First-principles data

formula & symmetry & functional & result \\
\hline
calcium tin sulfide Ca$_2$SnS$_4$ & Cmmm & r2SCAN+rVV10 & elastic constant (C44) 25.5 GPa; elastic constant (C55) 39.8 GPa; elastic constant (C66) 24.3 GPa \\
BaIrO5 & P-1 & r2SCAN & elastic constant (C45) -4.4 GPa; elastic constant (C46) 8.9 GPa; elastic constant (C56) 2.8 GPa \\
Ir-Al compound Ir$_2$Al$_3$ & P$\bar{3}$m1 & r2SCAN & elastic constant (C11) 286 GPa; elastic constant (C12) 133 GPa; elastic constant (C13) 125 GPa; elastic constant (C33) 341 GPa; elastic constant (C44) 69.3 GPa; elastic constant (C14) -12.7 GPa \\
Ba5 N6 Si2 & P2$_1$2$_1$2$_1$ & r2SCAN & elastic constant (C44) 21.7 GPa; elastic constant (C55) 23.5 GPa; elastic constant (C66) 28.2 GPa \\
Au1 Ni1 Rh1 Zn3 Zr3 & P$\bar{6}$ & r2SCAN & elastic constant (C11) 218 GPa; elastic constant (C12) 106 GPa; elastic constant (C13) 122 GPa; elastic constant (C33) 162 GPa; elastic constant (C44) 66.8 GPa \\
C$_4$H$_7$ONICl & P$\bar{1}$ & r2SCAN+rVV10 & elastic constant (C11) 19.0 GPa; elastic constant (C12) 10.4 GPa; elastic constant (C13) 11.6 GPa; elastic constant (C22) 18.7 GPa; elastic constant (C23) 10.4 GPa; elastic constant (C33) 17.9 GPa \\
gold iridium sulfide AuIr$_2$S$_4$ & Fd$\bar{3}$m & r2SCAN & elastic constant (C11) 165 GPa; elastic constant (C12) 111 GPa; elastic constant (C44) 35.8 GPa \\
scandium platinum phosphide Sc$_2$PtP & Amm2 & r2SCAN & elastic constant (C44) 49.5 GPa; elastic constant (C55) 79.0 GPa; elastic constant (C66) 87.6 GPa \\
Hf1 P1 Sc1 Te1 & R3m & r2SCAN & elastic constant (C11) 160 GPa; elastic constant (C12) 52.6 GPa; elastic constant (C13) 64.7 GPa; elastic constant (C33) 177 GPa; elastic constant (C44) 66.1 GPa; elastic constant (C14) -13.8 GPa \\
lanthanum magnesium vanadium oxide La$_2$MgVO$_6$ & P2$_1$/c & r2SCAN+U & elastic constant (C46) -0.1 GPa \\
Sc-Ir-In-Al compound Sc$_3$IrIn$_2$Al$_3$ & P$\bar{6}$2m & r2SCAN & elastic constant (C11) 153 GPa; elastic constant (C12) 51.7 GPa; elastic constant (C13) 64.1 GPa; elastic constant (C33) 175 GPa; elastic constant (C44) 77.1 GPa \\
Ta-W compound TaW$_3$ & Cmmm & r2SCAN & elastic constant (C11) 488 GPa; elastic constant (C12) 192 GPa; elastic constant (C13) 189 GPa; elastic constant (C22) 443 GPa; elastic constant (C23) 219 GPa; elastic constant (C33) 469 GPa \\
Bi2 Ge1 Hf6 & P$\bar{6}$2m & r2SCAN & elastic constant (C11) 189 GPa; elastic constant (C12) 99.7 GPa; elastic constant (C13) 79.3 GPa; elastic constant (C33) 185 GPa; elastic constant (C44) 61.5 GPa \\
La3NiZn & C2/m & r2SCAN & elastic constant (C11) 69.2 GPa; elastic constant (C12) 33.0 GPa; elastic constant (C13) 41.1 GPa; elastic constant (C22) 78.7 GPa; elastic constant (C23) 28.6 GPa; elastic constant (C33) 58.6 GPa \\
Ge1 K1 S4 Y1 & P2$_1$ & r2SCAN+rVV10 & elastic constant (C46) 0.4 GPa \\
Ca-Ag-Au compound Ca$_4$Ag$_3$Au & Pmm2 & r2SCAN & elastic constant (C11) 48.6 GPa; elastic constant (C12) 33.4 GPa; elastic constant (C13) 32.2 GPa; elastic constant (C22) 66.1 GPa; elastic constant (C23) 37.8 GPa; elastic constant (C33) 60.4 GPa \\